amorphous HfO2 with 6.7 OH per nm², reaction O-[C6H15Si]* + Hf(NMe2)4 → O-Hf(NMe2)3* + [C6H15Si]NMe2 (Hf(NMe2)4 = tetrakis(dimethylamido)hafnium) at a full inhibitor layer of butyl(dimethylamino)dimethylsilane (bound by SiMe2(nBu)(NMe2) + H* → SiC6H15* + C2H7N; 2.5 per nm²), less one molecule per cell,, 1.19 nm² cell, gas at 10 Pa; transition-state theory on r²SCAN+rVV10 (remark: not checked against measurements; from a constrained structure, not a true saddle; one patch of a glass that a learned potential made; with estimated vibrations); log₁₀ of the Arrhenius prefactor for the surface reaction starting from the adsorbed state, in s⁻¹, at 250 °C: 13.1; log10 of the rate constant from the adsorbed state in s⁻¹ at 250 °C: -4.3
bare TiN(100) slab, reaction [C6H5N]H* + ZnEt2 → [C6H5N]ZnEt* + C2H6 (ZnEt2 = diethylzinc) at a full inhibitor layer of aniline (bound by aniline → C6H6N* + ½ H2; 4.5 per nm²), less one molecule per cell,, 1.78 nm² supercell, gas pressure 10 Pa; transition-state theory on r²SCAN+rVV10 (remark: not checked against measurements; its electronic state is in doubt; with estimated vibrations); lg(r_net / s⁻¹) per site, competing pathways excluded, T = 150 °C: -7.6; lg(r_net / s⁻¹) per site, competing pathways excluded, T = 250 °C: -6.1; lg(r_net / s⁻¹) per site, competing pathways excluded, T = 350 °C: -5.0
clean Ru(0001), reaction [C6H12BO2]* + Ru(EtCp)2 → EtCp* + [C6H12BO2]Ru(EtCp)* (Ru(EtCp)2 = bis(ethylcyclopentadienyl)ruthenium) at a full inhibitor layer of pinacolborane (bound by HBpin → BC6H12O2* + ½ H2; 2.5 per nm²), 1.57 nm² supercell, gas pressure 10 Pa; transition-state theory on rev-vdW-DF2//r²SCAN+rVV10 (remark: not checked against measurements; from a constrained structure, not a true saddle; the final products' energy is unknown; with estimated vibrations); lg(r_net / s⁻¹) per site, competing pathways excluded, T = 150 °C: -69.3; lg(r_net / s⁻¹) per site, competing pathways excluded, T = 250 °C: -56.4; lg(r_net / s⁻¹) per site, competing pathways excluded, T = 350 °C: -47.5
amorphous SiO2 surface bearing 4.1 OH groups per nm², reaction O-[C3H9Si]* + Ni(dmap)2 → O-Ni(dmap)* + [C3H9Si]dmap (Ni(dmap)2 = bis(1-dimethylamino-2-propoxo)nickel) at a full inhibitor layer of (dimethylamino)trimethylsilane (bound by SiMe3(NMe2) + H* → SiC3H9* + C2H7N; 2.8 per nm²), slab cell with a surface area of 1.45 nm²; HSE06-D3(BJ)//r²SCAN+rVV10 (remark: not checked against measurements; a higher saddle may lie on the way; crowded by its periodic images; one patch of a glass that a learned potential made; the slab has a lower form); activation barrier from the adsorbed state: 2.76 eV